Calculated properties

Crystal, Space group, Case, Method, Remark, Result
Bi₂S₂Se, -, "neutral selenium vacancy in a sheet, 35-atom cell, from the pure elements", r2SCAN, -, formation energy 2.2 eV
PtPdSi, "P4/nmm, tetragonal", -, r2SCAN, -, average volume per atom 15 Å^3/atom
MgLi2SiSe4, I-42m, -, PBEsol, -, average volume per atom 23 Å^3/atom
NiAl3, Pnma, "Fe substituting for Al (3-fold site), 4.17% Fe", rMS-RPBEl, -, electronic density of states near the Fermi level (within about 0.4 eV) 0.339 states/eV per atom; DOS spin polarization near EF -6.34 %; total spin magnetic moment of the cell 2.03 μB; largest on-site spin moment 2.120 μB
Al₃Co₂, "I4/mmm, tetragonal", -, HISS, -, calculated VBM–CBM gap 0.0 eV
coesite (silica), -, "beryllium substitutional on silicon (site 2 of 2), 1 in 8", SevenNet-l3i5 (machine-learned potential), -, substitution energy 5.7 eV
In₄ZnPd, "P4/mmm, tetragonal", "thallium substitutional on indium, 1 in 16", PBEsol, -, substitution energy 0.4 eV
Mo₃Ti₄, "R3̄m, rhombohedral", "(101̄1) surface, 11.3 Å film", vdW-DF3-opt1, -, work function φ 3.5 eV
manganese dioxide, -, "thin (001)-oriented layer, about 10 Å thick, with S for the outermost O", HSEsol, -, net magnetic moment μ 1.0 μ_B/atom
V₂La₃N₆, "I4/mmm, tetragonal", "(101) surface, 11.4 Å film", HSE06, -, work function φ 2.9 eV
Al₄InCuO₈, "F4̄3m, cubic", "neutral indium on the aluminum site, 56-atom cell", B3PW91, -, calculated largest energy gap near the Fermi level 2.032 eV; calculated electronic gap between occupied and empty levels 2.032 eV
RbGeBr₂I, "P2₁/m, monoclinic", "tellurium substitutional on iodine, 1 in 6", HSE06, -, calculated electronic gap between occupied and empty levels 0.000 eV
Pd5AuInSb, Amm2, -, r2SCAN, -, heat of formation -0.4 eV atom⁻¹
Hg₃Cd₄Se₂Te₅, "P1, triclinic", "neutral tellurium vacancy (site 5 of 5), 28-atom cell, from the pure elements", r2SCAN, -, formation energy 1.5 eV
Sn₂Ag₄Se₅, "R3̄m, rhombohedral", "(101̄1) surface, 3.6 Å film", r2SCAN+D3(BJ)-ATM, -, electronic density of states near the Fermi level (within about 0.2 eV) 0.605 states/eV per atom
In₃RhMg₁₂, "P4/mmm, tetragonal", -, PBEsol, -, heat of formation -0.1 eV atom⁻¹
Ir₃Si, -, "thin (101)-oriented layer, about 11 Å thick", HSE06, -, calculated VBM–CBM gap 0.0 eV
MnMgCs₂Cl₆, "I4/mmm, tetragonal", "tellurium substitutional on chlorine, 1 in 18", mBEEF, "doubtful: the run may have ended in a false, metastable or unconverged electronic or spin state", total spin magnetic moment of the cell 16 μB
GaCuRhTa, "F4̄3m, cubic", "neutral tantalum on the gallium site, 32-atom cell, from the pure elements", WC, doubtful: it includes the strain energy of another functional's geometry, formation energy 1.9 eV
InBi₂SbTe₆, "Imm2, orthorhombic", "(010) surface, 9.5 Å film", PBEsol, -, calculated VBM–CBM gap 0.0 eV
TlNa₂PO₄, "I4̄2m, tetragonal", -, SevenNet-l3i5 (machine-learned potential), -, bulk modulus B 48 GPa
Pd₂Y₃, "R3̄, rhombohedral", "neutral hydrogen in an interstitial position, 30-atom cell, Y-rich", r2SCAN+D3(BJ)-ATM, -, formation energy -1.0 eV
GaAlCu₂SeTe₃, "Cm, monoclinic", -, BLYP+D3, doubtful: it includes the strain energy of another functional's geometry, Cu₂Ga₂SeTe₃–Cu₂Al₂SeTe₃ mixing energy (Cm endmembers as reference) -0.191 meV per atom
BaIr2O6, P-31m, "neutral Ir vacancy, 27-atom cell, from the pure elements", r2SCAN, doubtful, formation energy 4.5 eV
Ga₂CuPt₄La, "R3̄m, rhombohedral", -, MACE-MPA-0 (machine-learned potential), -, VRH shear modulus G 31.46 GPa; VRH-averaged elastic modulus E 87.12 GPa; C11 186.4 GPa; C12 129.1 GPa; C13 88.03 GPa; C33 165.1 GPa
SnAlV₆, "Pm3̄, cubic", "neutral aluminum vacancy, 32-atom cell, from the pure elements", PBEsol, -, formation energy 4.1 eV
Pt₂B, "Fddd, orthorhombic", "neutral platinum vacancy, 24-atom cell, B-rich", PET-OMat-S (machine-learned potential), -, formation energy 1.2 eV
TlOsO₃, "R3̄, rhombohedral", "(112̄0) surface, 5.4 Å film", HISS, -, calculated VBM–CBM gap 0.5 eV
SnTi₄Te₈, "F4̄3m, cubic", -, HSE06, -, largest on-site spin moment 0.511 μB
Al₃In₄As₆Sb, "Cm, monoclinic", "neutral arsenic vacancy (site 3 of 6), 42-atom cell, from the pure elements", r2SCAN, doubtful, formation energy 2.8 eV
Fe6Co5Pt, P-3m1, "Ru substituting for Fe (next to 8 Co and 6 Fe), 1 in 18", PBEsol, -, substitution energy 0.8 eV
CuNi₄Ti, "F4̄3m, cubic", "molybdenum substitutional on titanium, 1 in 4", HISS, -, electronic density of states near the Fermi level (within about 0.4 eV) 0.457 states/eV per atom